With HSE06 on r2SCAN geometries, we obtain for an O atom (bonded to 2 Ga and 1 Zn; 3.70 Å from the defect) at an O vacancy holding one H (charge -1; as H on metal; the missing O was bonded to 2 In and 1 Zn; nearest metals In at 1.9 Å, In at 2.0 Å, In at 2.6 Å, Ga at 3.2 Å and Ga at 3.3 Å) in melt-quenched amorphous InGaZnO4 (quench rate 270 K/ps) (remark: such values missed their lab check; a learned potential made the glass; metals trap two of the electrons, and in HSE06 such forms are almost never as stable as charge +1; includes a lasting rearrangement of the glass) an electric quadrupole coupling constant C_Q of the O-17 nucleus of 5.86 MHz.